Cu4ZrSe4 (space group P2/m) was studied in r2SCAN, where its mass fraction released as Se in the first step equals 11.9 %.